First-principles data

crystal  case  method  remark  vertical level above valence band of 4H-SiC (charge +2 to +1) [eV]  relaxation energy after the vertical transition (charge +2 to +1) [eV]  mass-weighted displacement ΔQ between the charge states (+2/+1) [amu^½ Å]
O vacancy defect near the polar-face SiO$_{2}$/4H-SiC interface, model no. 3  1.1 Å into the amorphous SiO$_{2}$ from interface 1, the Si face (0001) of 4H-SiC against SiO$_{2}$, site bonded to 2 Si  DFT-HSE06  one site in one model; a metastable level; this method missed its lab check  1.88  1.10  3.4